compound & case & method & remark & result \\
\hline
amorphous TiSi with one Ti atom replaced by P & site-averaged & PBEsol on r²SCAN geometries & not checked against measurements; a learned potential made the glass & site-substitution energy against elemental bulk P and Ti 1.02 eV \\
Pt in place of one Mo atom 1.7 Å below the Si-terminated hexagonal MoSi2(10-11) surface & - & BEEF-vdW on rescaled rev-vdW-DF2 geometries & the same calculation in rev-vdW-DF2 missed its lab check on pure metals & substitution energy of Pt for Mo relative to bulk Pt and bulk Mo 0.50 eV; E$_{seg}$ (vs. equivalent site 4.6 Å deep, negative when this site is preferred) -0.84 eV \\
substitutional Nb at a lattice site 0.7 Å below the stepped Rh(211) surface & - & RPBE on rescaled rev-vdW-DF2 geometries & the same calculation in rev-vdW-DF2 missed its lab check on pure metals & substitution energy of Nb for Rh relative to bulk Nb and bulk Rh -1.71 eV; E$_{seg}$ (vs. equivalent site 4.5 Å deep, negative when this site is preferred) -0.06 eV \\
H_Si in the outermost plane of the mixed Si/Ti-terminated C54-TiSi$_{2}$(131) surface & axes a < b < c, H sits at the side of the vacancy, whose formation is included & rev-vdW-DF2 & this method missed its lab check on pure metals & defect formation energy of substitutional H at Si site, referenced to gaseous ½ H$_{2}$ and elemental solid Si 0.38 eV; E$_{seg}$ (vs. equivalent site 4.6 Å deep, negative when this site is preferred) -1.77 eV \\
Ir_Ti in the outermost atomic layer of Ti(0001) & - & BEEF-vdW on rescaled rev-vdW-DF2 geometries & the same calculation in rev-vdW-DF2 missed its lab check on pure metals; magnetic, but relaxed without spin & substitution energy of Ir for Ti relative to bulk Ir and bulk Ti -1.71 eV; E$_{seg}$ (vs. equivalent site 4.5 Å deep, negative when this site is preferred) -0.36 eV \\
Al-terminated Al$_{3}$Ta(110) surface with one Al atom at 5.3 Å depth replaced by Rh & - & rev-vdW-DF2 & this method missed its lab check on pure metals & substitution energy of Rh for Al relative to bulk Rh and bulk Al -0.19 eV \\
Hf incorporated at one Si lattice site in the surface plane of NiSi(010) with mixed Ni–Si termination & shortest axis b, longest axis c & RPBE on rescaled rev-vdW-DF2 geometries & the same calculation in rev-vdW-DF2 missed its lab check on pure metals & substitution energy of Hf for Si relative to bulk Hf and bulk Si -0.12 eV; E$_{seg}$ (vs. equivalent site 5.0 Å deep, negative when this site is preferred) -0.92 eV \\
amorphous Ta$_{50}$Si$_{20}$N$_{30}$ with one Ta atom replaced by Re & site-averaged & DFT-r2SCAN & not checked against measurements; a learned potential made the glass & site-substitution energy against elemental bulk Re and Ta 1.31 eV \\
Si-terminated ZrSi$_{2}$(021) surface with one Si atom at 0.4 Å depth replaced by Sc & cell axes ordered c < a < b & RPBE on rescaled rev-vdW-DF2 geometries & the same calculation in rev-vdW-DF2 missed its lab check on pure metals; run without spin, though it may be magnetic & substitution energy of Sc for Si relative to bulk Sc and bulk Si 0.48 eV; E$_{seg}$ (vs. equivalent site 5.3 Å deep, negative when this site is preferred) -1.04 eV \\
Zn substituting for one Cu atom at a depth of 3.6 Å in Cu(100) & - & RPBE on rescaled rev-vdW-DF2 geometries & the same calculation in rev-vdW-DF2 missed its lab check on pure metals & substitution energy of Zn for Cu relative to bulk Zn and bulk Cu -0.23 eV; E$_{seg}$ (vs. equivalent site 5.4 Å deep, negative when this site is preferred) 0.00 eV \\
substitutional Pt at a top-layer Al site of the Al-terminated NiAl(100) surface & - & rev-vdW-DF2 & this method missed its lab check on pure metals; the clean slab may be magnetic & substitution energy of Pt for Al relative to bulk Pt and bulk Al -0.80 eV \\
amorphous Ta$_{75}$Si$_{25}$ with one Ta atom replaced by Hf & site-averaged & RPBE on r²SCAN geometries & not checked against measurements; a learned potential made the glass & site-substitution energy against elemental bulk Hf and Ta 0.29 eV \\
Si-terminated IrSi(011) surface with one Si atom at 2.7 Å depth replaced by Rh & shortest axis b, longest axis c & RPBE on rescaled rev-vdW-DF2 geometries & the same calculation in rev-vdW-DF2 missed its lab check on pure metals; a whole plane shifted sideways, so it may depend on the slab's size & substitution energy of Rh for Si relative to bulk Rh and bulk Si 3.20 eV \\
one Nb dopant atom occupying a lattice site in the surface plane of FM Ni(111) & - & r²SCAN+rVV10 on rescaled rev-vdW-DF2 geometries & the same calculation in rev-vdW-DF2 missed its lab check on pure metals & Nb-on-Ni substitutional formation energy E$_{form}$ with chemical potentials from the elemental solids (Ni ferromagnetic) -0.21 eV; E$_{seg}$ (vs. equivalent site 4.0 Å deep, negative when this site is preferred) 0.09 eV \\
substitutional W at the Ti site 0.8 Å below the Si/Ti-terminated TiSi(210) surface & b < c < a setting & rev-vdW-DF2 & this method missed its lab check on pure metals & substitution energy of W for Ti relative to bulk W and bulk Ti 1.17 eV; E$_{seg}$ (vs. equivalent site 5.1 Å deep, negative when this site is preferred) -0.21 eV \\
Pd_Al in CuAl$_{2}$(001) (θ phase, Al termination, depth 4.7 Å) & - & r²SCAN+rVV10 on rescaled rev-vdW-DF2 geometries & the same calculation in rev-vdW-DF2 missed its lab check on pure metals & substitution energy of Pd for Al relative to bulk Pd and bulk Al -0.81 eV \\